Computed values

| Compound | System | Theory | Remark | Average N–Zn bond length (4 bonds of the defect N, 64-site supercell, single k-point) [Å] |
|---|---|---|---|---|
| zinc-blende ZnSe | complex formed by a Se vacancy and a N atom occupying a Se lattice site (V(Se)–N(Se)), charge state +1, Cs symmetry | HSE06 at r2SCAN's lattice | the structure may be metastable in r2SCAN | 1.957 |